Simulation summary

According to GGA-PBEsol, the (110) surface of HgTe (F-43m) (14.0 Å film) has a mean distance to the nearest neighbour of 2.770 Å, a distance between the film's outermost nuclei of 11.96 Å and a shortest distance between two atoms of 2.754 Å. According to PET-OMat-S (machine-learned potential), intermetallic Ni2Cu3 (#12) has a volume of 11 Å³ per atom. According to GGA-PBE, ZnSiBi2 (R3m) has a lattice constant a of 4.510 Å, a lattice constant c of 21.76 Å, a density of 6.647 g/cm³, a mean distance to the nearest neighbour of 2.716 Å and a shortest distance between two atoms of 2.672 Å. According to MACE-MPA-0 (machine-learned potential), the hafnium titanium zirconium oxide HfTiZr2O8 (#21) has an energy of formation of -3.5 eV per atom. At the GGA-PBEsol level, a substitutional cadmium impurity at the copper site (Cd_Cu) in half-Heusler MgCuSb (1 in every 8 substituted) shows a lattice constant a of 6.249 Å, a mean distance from the doped site to its 8 nearest neighbours of 2.843 Å and a change in volume per atom of 4.074 %. At the PBE+D3(BJ) level, a 2D sheet of Bi2 In1 Sb1 Te6 (#8) (thickness of 2 layers) shows a mean distance to the nearest neighbour of 3.011 Å, a height between the outermost atoms of 17.50 Å and a mean spacing of the layers of 10.03 Å. According to GGA-PBE, a (100)-oriented alpha-CdSO4 surface (13.1-Å-thick slab) has a mean distance to the nearest neighbour of 1.621 Å, a distance between the film's outermost nuclei of 12.21 Å and a shortest distance between two atoms of 1.483 Å. According to r2SCAN+D3(BJ)-ATM, the (010) surface of scandium aluminum indium nitride Sc2AlInN4 (#8) (7.8-Å-thick slab) has an electron affinity of 3.3 eV. At the PBE+D3(BJ) level, a 2D sheet of hafnium zirconium titanium sulfide Hf2ZrTi2S10 (#5) (thickness of 2 layers) shows a cleavage energy of 0.5 J/m². At the GGA-PBE level, a (100)-oriented C1 N1 Nb2 surface (#44) (7.5-Å-thick slab) shows a density of states within about 0.2 eV of the Fermi level of 0.720 states/eV per atom. According to r²SCAN, a neutral silicon antisite on the platinum site (Si_Pt) in zirconium platinum silicide ZrPtSi (#62) (supercell of 24 atoms) has a calculated gap between filled and empty levels of 0.000 eV. At the rSCAN level, intermetallic SrGa4 (#139) shows a density of states within about 0.2 eV of the Fermi level of 0.185 states/eV per atom. According to r²SCAN, tetragonal WB has a lattice constant a of 3.133 Å, a lattice constant c of 16.90 Å, a density of 15.59 g/cm³, a mean distance to the nearest neighbour of 2.103 Å and a shortest distance between two atoms of 1.887 Å. In experiments on WB (I41/amd), a = 3.11, c = 16.92 Å (tetragonal) and the density is 16 g/cm³ (α, tetragonal, theoretical density). According to LDA, A15 Ti3Ir has a density of states within about 0.4 eV of the Fermi level of 1.321 states/eV per atom. According to HSE06@PBE, a neutral Te vacancy (site 4 of 4) in Bi3Te2Se (P3m1) (36-atom cell) (remark: doubtful: the step to a band edge, which was taken from another method's bands, may not hold here) has a calculated widest gap near the Fermi level of 0.355 eV and a calculated gap between filled and empty levels of 0.355 eV. At the GGA-PBE level, the (001) surface of lautite (CuAsS) (5.5-Å-thick slab) shows a density of states within about 0.2 eV of the Fermi level of 0.323 states/eV per atom. According to LDA, the hafnium zirconium niobium oxide HfZrNb2O8 (#89) (remark: doubtful: it includes the strain energy of another functional's geometry) has an energy of formation of -3.3 eV per atom. At the r²SCAN level, a substitutional tungsten impurity at the molybdenum site (W_Mo) (site 1 of 2) in molybdenum nitride MoN (#194) (1 in every 16 substituted) (remark: doubtful: it includes the strain energy of another functional's geometry) shows a substitution energy of 0.2 eV. According to vdW-DF-C09, ordered Zr0.5Ti0.5Se2 (#10) has a density of states at the Fermi level of 0.189 states/eV per atom. According to GGA-PBEsol, Zn substituting for Al (site 1 of 3) in InAlP2 (P3m1) (11.1% Zn) has a lattice constant a of 4.005 Å, a lattice constant c of 19.62 Å, a mean distance from the doped site to its 4 nearest neighbours of 2.398 Å and a change in volume per atom of -0.478 %. According to r2SCAN+rVV10, a substitutional nitrogen impurity at the oxygen site (N_O) in wurtzite MgO (#186) (2.78% N substitution) has a net spin moment of the cell of 1 μB and a largest spin moment on one atom of 0.613 μB. According to rSCAN, neutral interstitial hydrogen (H_i) in ordered Si0.5Sn0.25Ge0.25 (#25) (24-atom supercell, referenced to the pure elements) (remark: doubtful: it includes the strain energy of another functional's geometry) has a defect formation energy of 1.2 eV. At the LAK level, a (010)-oriented Ge3 S1 Se1 Te1 surface (#8) (4.0-Å-thick slab) (remark: doubtful: it includes the strain energy of another functional's geometry) shows a surface energy of 0.1 J/m². According to HSE06@PBE, a 2D sheet of Ga1 In1 S1 Se1 (#160) (thickness of 2 layers) (remark: doubtful) has an electron affinity of 4.4 eV. At the GGA-PBE level, a neutral Te vacancy in ZnTe (F-43m) (32-atom cell) shows a mean outward shift of the defect site's first shell of neighbours of -0.087 Å and a largest shift of a host atom of 1.233 Å. At the GGA-PBE level, ordered Sn0.5Ge0.5O2 (#5) shows an energy of formation of -1.5 eV per atom. According to LDA, a substitutional chlorine impurity at the oxygen site (Cl_O) (site 3 of 6) in lead zirconium titanium oxide Pb3ZrTi2O9 (#25) (1 in every 18 substituted) (remark: doubtful: the moment doesn't fit the electron count, so bands are partly filled on this k-mesh) has a net spin moment of the cell of 0.559 μB and a largest spin moment on one atom of 0.124 μB. At the GGA-PBE level, the gallium aluminum nitride Ga5AlN6 (#8) shows a volume of 12 Å³ per atom. According to GGA-PBEsol, Be2ZnCd3Te6 (P1) has a volume of 29 Å³ per atom. At the HSE06@PBE level, YGaAl2O6 (R32) shows a calculated band gap of 4.4 eV. According to r²SCAN, Al substituting for Ge (site 5 of 15) in SnGe15 (P3m1) (1 in 45) has a lattice constant a of 4.032 Å, a lattice constant c of 26.77 Å, a mean distance from the doped site to its 4 nearest neighbours of 2.474 Å and a change in volume per atom of -0.080 %. According to r²SCAN, the (100) surface of KIn2Ga2 (I4/mmm) (6.9 Å film) has a work function of 3.6 eV.